hybrid DFT (HSE06) predicts that Si on Al's site in a stack of amorphous Al2O3 between TiN(001) electrodes (3.0 Å from the electrode's outer plane at interface 1, at a site bonded to 4 O, 8.6×10¹³ per cm²) (remark: one site in one model) has a Bader electron transfer from the defect to the electrode of -0.70 and a q_B(Si), the net Bader charge of 1.82 e. r2SCAN on r2SCAN+rVV10 geometries predicts that an O atom (in C4H10O3P; bonded to P, and to Si of the surface) of reacted BuPO3H2 (split into C4H10O3P (on Si) and H (on O)) on dehydrated a-SiO2 (strained, exposed Si sites, 1.4 free OH nm⁻²) (at a coverage of 0.69/nm²) (remark: one small patch, and a learned potential made the glass; the surface is metastable, as it has a lower form; other products may be lower) has a net Bader charge of the oxygen atom in the ground state of -1.59 e, a Bader charge on O in the core-hole state, including the charge of the hole of -0.91 e and an adsorbate Bader electron gain in the core-hole state (overstates charge transfer) of 0.14.